F/Si(100), coverage 16.9 F nm⁻², adsorbed on the clean p(2×2) buckled-dimer reconstruction (1.18 nm² surface cell) was studied in r²SCAN+rVV10 (remark: a rebuilt layer, which a real surface needn't reach; this method missed its lab check on level shifts), where its HOMO level of the slab relative to vacuum equals -6.84 eV and its LUMO energy of the slab with respect to the vacuum level equals -5.27 eV.